Calculated properties

With PBEsol, we obtain for ZrGa3 (space group I4/mmm) (lattice fixed to that of TiGa3) a basal-plane resistivity due to electron-phonon scattering at 300 K of 9.737 μΩ cm, a phonon contribution to the c-axis resistivity at 300 K of 9.974 μΩ cm, an electron-phonon mass enhancement parameter λ of 0.231 and an electron mean free path (EMFP) at 300 K of 15.57 nm.